compound  space group  theory  result
Ga20Zn5O2N22  Imm2  r2SCAN meta-GGA  bulk modulus K 122 GPa
Fe2Ca2N3  C2/m  r2SCAN meta-GGA  enthalpy of formation -0.73 eV per atom